Calculations on the neutral point defect V_B (next to 4 P) in AlB2P2As (P2_1, monoclinic) (48-atom supercell, referenced to the pure elements) with BEEF-vdW (remark: doubtful: it includes the strain energy of another functional's geometry) yield a defect formation energy of 2.0 eV.

Calculations on a neutral Li interstitial in HfSeH2 (R-3m) (32-atom cell, from the pure elements) with MACE-MPA-0+D3(BJ) (machine-learned potential) yield a defect formation energy of -1.9 eV.

Calculations on the point defect Br_Te in Pt3Bi4Te2 (P31m, trigonal) (1 in every 6 substituted) with LDA yield a density of states within about 0.4 eV of the Fermi level of 0.457 states/eV per atom.

With HSE06, we obtain for GaAl2B2As5(11-20) (R3m, rhombohedral) (d_slab = 3.8 Å) a theoretical band gap of 1.8 eV.

Calculations on CsKAg2F6 (I422, tetragonal) with LDA (VWN) (remark: doubtful: it includes the strain energy of another functional's geometry) yield an energy of mixing from CsAgF3 and KAgF3 in the I4/mcm structure of 3.278 meV/atom.

Calculations on cubic ZrV2O7 (Pa-3, cubic) with LDA (remark: doubtful: it includes the strain energy of another functional's geometry) yield an energy of formation of -2.9 eV per atom.

Calculations on the neutral point defect Pb_S (next to 3 Bi and 3 Pb) in Pb2Bi2S3Po2 (P-3m1, trigonal) (36-atom supercell, referenced to the pure elements) with rVV10 (remark: doubtful) yield a defect formation energy of 2.9 eV.

With PBEsol+DMFT, we obtain for Hf2CoNi3Si4 (P-4m2) a largest lasting moment of a d shell in the paramagnet of 0.300 μB and a largest instantaneous moment of a d shell of 1.365 μB.

With HSE06, we obtain for RbHg2AlTe4 (I222, orthorhombic) a lattice constant a of 7.203 Å, a lattice constant b of 8.945 Å, a lattice constant c of 9.669 Å, a density of 5.459 g/cm³, a mean distance to the nearest neighbour of 2.797 Å and a mean distance from Al to its 4 nearest neighbours of 2.633 Å.

Calculations on CrPd4(1 1 0) (I4/m, tetragonal) (d_slab = 4.3 Å) with MVS (remark: not the ground state) yield a net moment of 0.8 μB per atom.

Calculations on the point defect Re_Ir in IrGe4 (P3_121, trigonal) (1 in every 6 substituted) with N12 (remark: doubtful: it includes the strain energy of another functional's geometry) yield a substitution energy of 1.6 eV.

With r2SCAN, we obtain for UBN (Cmcm, orthorhombic) a density of states within about 0.2 eV of the Fermi level of 1.121 states/eV per atom.

Calculations on the point defect W_Ti in cubic SrTiO3 (1 in every 8 substituted) with DD-r2SCANH yield a theoretical widest gap near the Fermi level of 2.873 eV and a theoretical gap between filled and empty levels of 0.000 eV. In the lab, undoped SrTiO3 (Pm-3m) shows a band gap of 3.2 eV (298 K).

With r2SCAN, we obtain for ordered Mg0.5Cd0.5Te(0 1 0) (Cm, monoclinic) (d_slab = 6.9 Å) an electron affinity of 3.3 eV.

With vdW-DF2, we obtain for Pb2Sn4S3Se3 (P2/m) a theoretical band gap of 0.0 eV.

Calculations on ScAl5N6 (P31m, trigonal) with PBEsol yield an energy of formation of -1.5 eV per atom.

With r2SCAN, we obtain for orthorhombic Pd2Sn(0 1 0) (d_slab = 8.7 Å) a surface energy of 1.2 J/m².

With HISS, we obtain for the (110) surface of Mn2FeGa (F-43m) (4.0 Å film) a density of states within about 0.2 eV of the Fermi level of 0.308 states/eV per atom, a spin polarisation near the Fermi level of 37.82 % and a largest spin moment on one atom of 4.186 μB.

With PBEsol, we obtain for ordered Cs0.2Rb0.8I(0 0 1) (Immm, orthorhombic) (d_slab = 13.0 Å) an ionization potential of 5.2 eV.

Calculations on Ti4IrRh(1 0 1) (P4/mmm, tetragonal) (d_slab = 8.7 Å) with HSEsol+SOC yield a theoretical band gap of 0.0 eV.

With HSE06, we obtain for Sc2TaNbO8 (I-4, tetragonal) a theoretical band gap of 5.0 eV.

Calculations on the point defect Hg_Cu in CuCdAlTe3 (Cm, monoclinic) (1 in every 6 substituted) with PET-OMat-S (machine-learned potential) yield a substitution energy of 0.5 eV.

With r2SCAN+D3(BJ)-ATM, we obtain for W2ReS3Se3 (Cm, monoclinic) a density of states within about 0.2 eV of the Fermi level of 0.484 states/eV per atom.

Calculations on Ti6MoCu(1 0 0) (I4/mmm, tetragonal) (d_slab = 10.7 Å) with EAM (force field) yield a surface energy of 1.5 J/m².